Calculated properties

ordered Zr$_{0.4}$Ti$_{0.6}$N (R$\bar{3}$m), under 1.5 GPa pressure by DFT-PBEsol → density of states within about 0.2 eV of the Fermi level 0.388 states/eV per atom
As$_2$FeMnO$_6$ (Cm), +1% (001) biaxial strain by DFT-PBE → density of states within about 0.2 eV of the Fermi level 0.304 states/eV per atom, spin polarisation near the Fermi level -52.82 %, largest spin moment on one atom 3.864 μB, energy relative to the unstrained cell 0.523 meV/atom, mean in-plane stress, positive in tension 0.593 GPa